Simulation summary

AM05 gives hexagonal PtCoFe(11-20) surface in P-6m2, No. 187 (4.1 Å thick layer) a work function of 4.64 eV.
BEEF-vdW predicts that a neutral Ti vacancy (VTi) (site 1 of 3) in monoclinic Ti3NbO8 in Cm, No. 8 (36-atom cell, chemical potentials of the pure elements) (remark: doubtful: it includes the strain energy of another functional's geometry) has a formation energy of 5.90 eV.
HSE predicts that CaMg5InGa in C2/c has a calculated band gap of 0.00 eV.
HISS predicts that a (010) film of IrAsTe (~12 Å thick, outermost Te replaced by S) has a calculated smallest direct gap of 1.943 eV.
HSEsol gives cubic TbNaCs2Cl6 in Fm-3m, No. 225 a calculated gap between filled and empty levels of 6.200 eV and a largest spin moment on one atom of 5.962 μB.
r2SCAN+SOC predicts that a neutral Ta vacancy (VTa) (next to 2 Au and 12 Ta) in tetragonal Au2Ta3 in I4/mmm, No. 139 (25-atom host supercell) has a density of states within about 0.4 eV of the Fermi level of 0.581 states/eV per atom.
MVS predicts that O incorporated on the F sublattice (OF) in tetragonal PrSF in P4/nmm, No. 129 (doped with 12.5% oxygen) has a net spin moment of the cell of 15 μB and a largest spin moment on one atom of 1.805 μB.
HSE06+D3 gives a sheet of PtSe2 in R-3m (3 layers) a mean distance to the nearest neighbour of 2.493 Å, a height between the outermost atoms of 14.21 Å and a mean spacing of the layers of 5.799 Å.
GGA-PBEsol gives neutral Se on the Te site (SeTe) in orthorhombic Cd4SSeTe2 in Pmm2, No. 25 (32-atom cell, chemical potentials of the pure elements) a formation energy of -0.41 eV.
HSE gives trigonal CoSnMgF6(11-20) surface in P312, No. 149 (10.6 Å thick layer) a magnetic moment of 0.33 μB/atom.
GGA-PBEsol predicts that rhombohedral Bi2AsSe in R-3m, No. 166 (remark: without LO-TO splitting) has a highest zone-center phonon of 145 cm-1.
WC gives P substituting for Cu in Sr2CuO3 in Immm (1 in 5) (remark: doubtful: it includes the strain energy of another functional's geometry) a substitution energy of -1.33 eV.
HSE gives Cl incorporated on the Te sublattice (ClTe) in tetragonal SnGa4Sb2Te in I-42m, No. 121 (sublattice concentration 1/4) (remark: doubtful) a substitution energy of 0.94 eV.
HSE gives a neutral Ni-on-Si antisite (next to 5 Ni, 2 Ru and 6 Si) in RuNi3Si4 in R3 (32-atom cell) a density of states within about 0.4 eV of the Fermi level of 0.220 states/eV per atom.
v2-sregTM predicts that BaRh2Sb in R-3m has a density of states within about 0.2 eV of the Fermi level of 0.417 states/eV per atom and a mean Fermi velocity of 4.151 10⁵ m/s.
vdW-DF2 predicts that Ga incorporated on the In sublattice (GaIn) in tetragonal InPd2Th2 in P4/mbm, No. 127 (sublattice concentration 1/6) has a density of states within about 0.4 eV of the Fermi level of 0.728 states/eV per atom.
vdW-DF predicts that rhombohedral Sc2Se3 in R-3m, No. 166 has an electron effective mass of 0.71 m_e.
mTASK gives a neutral Rb vacancy (VRb) in tetragonal Na2RbCsSe2 in P4mm, No. 99 (24-atom host supercell) a calculated widest gap near the Fermi level of 5.728 eV and a calculated gap between filled and empty levels of 0.000 eV.
r²SCAN gives tetragonal Au2NiMo in P4mm, No. 99 a density of states within about 0.2 eV of the Fermi level of 0.679 states/eV per atom and a mean Fermi velocity of 3.973 10⁵ m/s.
DFT-LDA predicts that Ca substituting for Nb in 2H-NbS2 in P63/mmc (1 in 8) has a density of states within about 0.4 eV of the Fermi level of 0.606 states/eV per atom.
r²SCAN gives Co incorporated on the In sublattice (CoIn) in NaCl-type InAs (sublattice concentration 1/27) (remark: doubtful) a density of states within about 0.4 eV of the Fermi level of 0.453 states/eV per atom.
GGA-PBEsol gives Al incorporated on the Ge sublattice (AlGe) (next to 3 Ir) in hexagonal RhIrMg4Ge2 in P-6m2, No. 187 (sublattice concentration 1/8) a density of states within about 0.4 eV of the Fermi level of 0.348 states/eV per atom.
r2SCAN+rVV10 predicts that a neutral Mo vacancy (4-fold site) in Mo3VS4Te4 in Imm2 (24-atom cell, from the pure elements) has a formation energy of 3.84 eV.
r²SCAN predicts that trigonal Ag3Pd2Mg4 in P-3m1, No. 164 has a volume of 16.9 Å³/atom.